Simulation summary

We ran r2SCAN+rVV10 on Sn3In3Se8 (R-3m) and found that its unscreened Drude plasma frequency ħω_p is 2.30 eV, its lowest unscreened intraband plasma energy over electric-field directions is 2.06 eV, its lowest plasmon energy is 0.82 eV, its width of the transparency window above the plasmon is 0.00 eV, its solar absorptance αs (opaque) is 68 % and its fraction of daylight transmitted by a 10-nm-thick film is 49 %.